formula; symmetry; case; theory; remark; result
layer of GaInAsSb on +0.25%-strained InAs, starting with the cation plane; -; -; DFT-PBEsol; -; barrier layer strain (absolute value) 0.127 %
+0.5%-strained heterostructure on GaN with the barrier sequence (AlN)_10(GaN)_2, a top contact of NbC and In incorporated in channel plane 5; -; -; DFT-PBEsol; planes in order from the GaN; "sheet electron density 18.0 10¹²/cm²; mean barrier height ⟨Φ_B⟩ 2.01 eV; minimum buckling height of the nitride planes 0.56 angstrom; 2D electron gas depth 9.60 angstrom; subband energy separation 0.854 eV"
Ge: germanium with 1 B, 1 C and 1 H added, and 2 Ge removed, structure 9e4ca8; -; -; PBEsol; -; energy referenced to the starting point 0.53 eV
SiC: 4H-SiC with 3 C removed, structure a7c128; -; -; PBEsol; -; energy referenced to the starting point -0.59 eV
LaRh2P2(100); No. 129; -; learned potential, on a structure that it relaxed and DFT didn't; -; "MLIP adsorption energy E_ads of H at the MLIP-relaxed geometry -0.42 eV; energy of adsorption of CH3 from a machine-learning force field (MLFF) at the MLFF-relaxed geometry 0.35 eV; adsorption energy difference E_ads(H) − E_ads(CH3) from MLIP relaxations -0.76 eV"
L10 NiZn; P4/mmm; -; DFT-PBE; -; E_f -0.25 eV/atom
BaPtSi3; No. 107; -; DFT-PBE; -; atomic volume 19.9 Å^3/atom
Rb2In2HfO6; No. 12; -; DFT-r2SCAN; -; atomic volume 16.6 Å^3/atom
BaZr(BO3)2; No. 148; -; DD-r2SCANH with spin-orbit coupling; -; calculated VBM–CBM gap 7.79 eV
Na4SnS4(110); No. 114; -; r2SCAN+rVV10; -; "ionization potential (semilocal DFT) 5.01 eV; EA (semi-local DFT) 2.40 eV"
NaCl-type MgSe; -; -; DFT-r2SCAN; -; net magnetic moment μ 0.00 μB per atom
Ac2SbTe; R-3m; -; DFT-r2SCAN; -; net magnetic moment μ 0.00 μB per atom
Ni3As2Se2; No. 164; -; DFT-r2SCAN; -; E_f -0.32 eV/atom
Cu2O doped to 10^16 cm⁻³ with nitrogen, grown at 1100 °C in 10^0 bar of hydrogen with the anion chemical potential a fraction 0.55 of the way from the anion-poor to the anion-rich limit, and subsequently annealed at 600 °C; -; -; HSE06 defect energies in mass-action equilibrium; hydrogen from H2 or its compound with the anion, whichever gives it the lower chemical potential; "log10 of the solubility limit in cm⁻³ 15.56; dopant supersaturation 0.120 eV"
HoPd2Si2; I4/mmm; -; DFT-r2SCAN; -; "crystal density 8.57 g cm⁻³; formation energy ΔE_cp relative to the most competing phases -76 meV per atom; DOS at E_F 0.43 per eV per atom"
Ti4Co2Ga16H; No. 107; nonmagnetic calculation; DFT-r2SCAN; -; atomic volume 14.6 Å^3/atom
Si: the Si(001) surface with 1 B, 2 Cl and 1 H added, structure 7debd7; -; -; DFT-r2SCAN; -; energy referenced to the starting point -0.15 eV
LiAuO2; No. 12; -; r2SCAN+rVV10; -; atomic volume 11.0 Å^3/atom
YCuOS; No. 166; -; DFT-r2SCAN; -; "crystal density 5.41 g cm⁻³; formation energy ΔE_cp relative to the most competing phases 21 meV per atom; atomisation energy per atom 5.71 eV/atom"
LaTc4Si2; No. 65; -; DFT-PBE; -; E_f -0.50 eV/atom
WS2 with 10% MoS2, doped with 10^20.5 cm⁻³ Nb, grown at 800 °C with anion share 1 and 10^−2 bar of hydrogen, annealed at 500 °C; -; -; r2SCAN; "hydrogen from H2 or its compound with the anion, whichever gives it the lower chemical potential; an upper limit"; log₁₀ of the concentration of compensating charges in cm⁻³ 12
KIr2As2; No. 139; -; DFT-r2SCAN; -; "crystal density 8.79 g cm⁻³; atomisation energy per atom 4.71 eV/atom; DOS at E_F 0.25 per eV per atom"
NaNi2MnO6; No. 5; -; DFT-r2SCAN; -; atomic volume 11.6 Å^3/atom
HO-Si(NH)-S-Si-OH dimer structure (ε = +0.5%); -; -; DFT-PBE; -; "strain and steric energy penalty 0.84 eV per dimer; IE 4.67 eV"